DFT results

Crystal	Space group	Method	Shear modulus [GPa]	Young's modulus [GPa]
ScTh3P2O3N	Imm2	r2SCAN	58	149